## Ca2Pt2Cd [Immm]
r2SCAN results
remark: not checked against measurements
open-sheet share of the Fermi surface area: 75 %
fraction of the total Fermi surface area in closed electron pockets: 25 %